Ru diffusion along the Σ11 (113)[1-10] symmetric tilt grain boundary in fcc Rh by GGA-PBEsol (remark: the same calculation in r2SCAN missed its lab check; not relaxed in its magnetic state) -> E_m of the Ru–vacancy complex on Rh sites, ∥ [33-2] 2.16 eV